DFT results

DFT-r2SCAN predicts that MgMnSi [P4/nmm] (remark: doubtful; without LO-TO splitting) has a highest Γ-point phonon frequency of 359 1/cm.